When the neutral Si self-interstitial (Si<sub>i</sub>) in LaMg<sub>2</sub>Si<sub>2</sub> [No. 123] (40-atom cell, from the pure elements) is calculated with MS1 (remark: doubtful: it includes the strain energy of another functional's geometry), the ΔE<sub>f</sub> is 2.61 eV.
When neutral antisite Hf on the Fe sublattice (Hf<sub>Fe</sub>) in FeHfScMg [No. 99] (32-atom cell, from the pure elements) is calculated with DFT (PBEsol), the ΔE<sub>f</sub> is 2.11 eV.
When neutral antisite In on the As sublattice (In<sub>As</sub>) (next to 2 B) in InB<sub>5</sub>P<sub>3</sub>As<sub>3</sub> [No. 8] (36-atom cell, from the pure elements) is calculated with TPSS (remark: doubtful: it includes the strain energy of another functional's geometry), the ΔE<sub>f</sub> is 0.99 eV.
When neutral Cl at an interstitial site (Cl<sub>i</sub>) in Cu<sub>3</sub>AsS<sub>4</sub> [No. 215] (32-atom cell, from the pure elements) is calculated with vdW-DF2 (remark: doubtful: it includes the strain energy of another functional's geometry), the ΔE<sub>f</sub> is 2.49 eV.
We ran PET-OMat-S (machine-learned potential) on a neutral Bi-on-Tl antisite (site 1 of 2) in ScTl2BiSe4 [P2/m] (32-atom cell, from the pure elements) and found that its ΔE<sub>f</sub> is 1.79 eV.
When a neutral Si vacancy (site 1 of 3) in NbTi5Si6 [Immm] (24-atom cell, from the pure elements) is calculated with HSE06 hybrid DFT (remark: doubtful: it includes the strain energy of another functional's geometry), the ΔE<sub>f</sub> is 2.07 eV.
We ran r2SCAN meta-GGA on neutral antisite In on the Rh sublattice (In<sub>Rh</sub>) in Rh<sub>6</sub>In<sub>3</sub>B<sub>2</sub>Sn<sub>2</sub> [No. 189] (26-atom cell, from the pure elements) and found that its ΔE<sub>f</sub> is 1.61 eV.
When a neutral Te interstitial in TeSe2 [C2] (24-atom cell, Te-rich) is calculated with DFT-LDA (remark: doubtful: it includes the strain energy of another functional's geometry), the ΔE<sub>f</sub> is 1.29 eV.